Simulation summary

Compound  Space group  Theory  Plasma frequency along the direction where it is highest [eV]  Ratio of the largest to the intermediate principal plasma frequency
Dy5Se6S  C2/m  r2SCAN+rVV10  3.24  2.3
Dy4ScS7  C2/m  r2SCAN+rVV10  3.36  2.2
Sm11Ni4In9  Cmmm  r2SCAN+rVV10  3.31  2.0
CrB-type SrGe  Cmcm  r2SCAN+rVV10  3.37  1.4
LiSr2Ge3  Fddd  r2SCAN+rVV10  1.02  1.4
W3O6(P2O7)  Amm2  r2SCAN+rVV10  4.62  9.8
Dy3ScAlS7  P63  r2SCAN+rVV10  1.97  3.1
TbIr4B4  P42/n  r2SCAN+rVV10  3.59  2.1
Er7Ga2Si6  Immm  r2SCAN+rVV10  4.82  2.4
Tb5S7  C2/m  r2SCAN+rVV10  3.36  2.1
Tb5BS4  I4/m  r2SCAN+rVV10  4.59  1.2